Simulation summary

MnPdP (space group P4/nmm), (100) surface, 7.3 Å film by HSE06 (remark: doubtful) → N(E) within ~0.2 eV of EF 0.290 states/eV per atom
Hf3Ir3GaGe2 (space group P-62m), (10-10) surface, 22.5 Å thick film by HSE06 → N(E) within ~0.2 eV of EF 0.327 states/eV per atom
ordered Ba0.5Sr1.5Zn (space group P4mm), (110) surface, 8.3 Å thick film by r2SCAN+SOC (remark: doubtful) → N(E) within ~0.2 eV of EF 1.024 states/eV per atom
lanthanum zinc titanate (space group P21/c), (010) surface, 8.4 Å thick film by HSE06 → surface energy γ 1.03 J/m2
Cu6GaSn (space group P-6m2) by r²SCAN → volume per atom 13.1 Å³/atom
Fr3K2AgSbP (space group R3m) by CAM-B3LYP → theoretical VBM–CBM gap 3.62 eV
Sc2ZrAl6 (space group P6/mmm), neutral Al on the Sc site, supercell of 54 atoms by HISS → N(E) within ~0.4 eV of EF 0.286 states/eV per atom
Si3Ge2Sn (space group Pmm2), neutral Sn on the Ge site (next to 4 Si), supercell of 24 atoms by HSE12+SOC → theoretical widest band gap in the vicinity of the Fermi level 0.674 eV, theoretical highest occupied to lowest unoccupied eigenvalue gap 0.674 eV
Ag5Cu3 (space group R-3m) by vdW-DF2 → N(E) within ~0.4 eV of EF 0.284 states/eV per atom
Sr2MgAu3Ga4 (space group P-4m2) by HISS → N(E) within ~0.4 eV of EF 0.394 states/eV per atom
CaY2Au3 (space group P4/mmm) by rVV10 → N(E) within ~0.2 eV of EF 0.685 states/eV per atom
TaMo2C (space group P63/mmc), (11-20) surface, 7.5 Å film by r2SCAN+SOC → surface energy γ 2.89 J/m2
Ca2Rh2Sb (space group C2/c), (100) surface, 14.4 Å film by PBEsol → surface energy γ 1.22 J/m2
MgAgInSe3 (space group Cm), (010) surface, 4.2 Å thick film by LAK → conduction band minimum below the vacuum level 3.67 eV
Zr4C3O (space group Cmmm) by PBEsol → N(E) within ~0.4 eV of EF 0.259 states/eV per atom, G_Hill 164.0 GPa, aggregate Young's modulus Y (VRH) 398.4 GPa, νH 0.215, speed of sound (longitudinal, polycrystalline) 8.077 km s⁻¹, transverse elastic wave velocity in the polycrystal 4.869 km s⁻¹
YScCu, (110) thin film, around 12 Å in thickness, indices relative to the ordered structure's axes, outermost Cu exchanged for Ag by HSE06 → N(E) within ~0.2 eV of EF 0.977 states/eV per atom
Mg4Ta3TiN8 (space group R-3m) by SCAN+rVV10 → N(E) within ~0.4 eV of EF 0.266 states/eV per atom
Ta4W5 (space group P-3m1) by r²SCAN → N(E) within ~0.2 eV of EF 0.655 states/eV per atom
zirconium monosulfide (space group P4/nmm), Au at the Zr position, substitution level 1/16 by r²SCAN → substitution energy 2.43 eV
Pt3Cu2In (space group Cmmm), (010) surface, 18.1 Å film by BEEF-vdW → workfunction 4.93 eV
V3Ga2N (space group P4132) by mBEEF (remark: doubtful: it includes the strain energy of another functional's geometry) → heat of formation -0.69 eV per atom
La2Pd3CuAl4 (space group P-4m2), Li at the Pd position (4-fold site), substitution level 1/12 by OFR2 (remark: doubtful: it includes the strain energy of another functional's geometry) → substitution energy 1.66 eV
Sr2Ca4La (space group P3m1), neutral Sr-on-La antisite, 28-atom cell, from the pure elements by r2SCAN+SOC → defect formation energy 0.03 eV
RuCoNi2 (space group R-3m), (11-20) surface, 3.8 Å film by PBEsol → workfunction 4.59 eV
SbH4Br (space group P4/nmm) by DSH → theoretical VBM–CBM gap 5.33 eV
Ti3Ga (space group Pmmn), (100) surface, 9.2 Å film by r2SCAN+rVV10+SOC → surface energy γ 2.25 J/m2
NbW3S5Te3 (space group P3m1), P at the S position (site 3 of 5), substitution level 1/15 by HSE06+D3(BJ) (remark: doubtful) → N(E) within ~0.4 eV of EF 0.328 states/eV per atom
lead(II) sulfite (space group P21/m), (010) surface, 8.0 Å thick film by PBEsol → conduction band minimum below the vacuum level 3.46 eV
MoPt (space group P4/mmm), (101) surface, 6.8 Å thick film by MACE-MPA-0 (machine-learned potential) → surface energy γ 1.95 J/m2
BaScAgS2Se (space group Cmcm), Mg at the Ag position, substitution level 1/6 by r²SCAN → lattice parameter a 4.052 Å, lattice constant b 13.93 Å, cell length c 10.26 Å, average nearest-neighbor distance at the 4-coordinate dopant site 2.415 Å, ΔV_atom/V_atom 0.363 %
In2CrTeO8 (space group Cmmm), (010) surface, 10.3 Å film by MS0 → ionization potential (IP) 6.95 eV
Zr4C3P (space group R-3m) by r2SCAN+SOC → N(E) within ~0.4 eV of EF 0.162 states/eV per atom